Simulation summary

monoclinic InSnBr$_{2}$F (#11) was studied in r2SCAN with spin–orbit coupling, where its valence spin splitting equals 0.00 meV, its valence spin splitting coefficient α equals 0.00 eV Å, its conduction spin splitting equals 0.00 meV and its conduction spin splitting coefficient α equals 0.00 eV Å.
Within r2SCAN+rVV10, Ba2RhCuSb2 (P-6m2) is found to have a unscreened plasma energy of free electrons of 3.67 eV, a least unscreened plasma energy over polarisations of 0.45 eV, a lowest plasmon of 11.19 eV, a sunlight absorbed by an opaque piece of 56 %, a daylight through a 10 nm film of 43 % and a width of hyperbolic range of 0.51 eV.